Simulation summary

| Compound | Symmetry | Functional | Enthalpy of formation [eV atom⁻¹] |
|---|---|---|---|
| AlNbO$_{4}$ | Pbcn, orthorhombic | DFT (r2SCAN) | -3.1 |
| MgAl$_{2}$TiO$_{6}$ | P2$_{1}$, monoclinic | DFT (r2SCAN) | -3.3 |
| Ni$_{2}$WO$_{6}$ | P-1, triclinic | r2SCAN+U | -1.5 |
| GaRuNbO$_{6}$ | P2$_{1}$, monoclinic | DFT (r2SCAN) | -2.1 |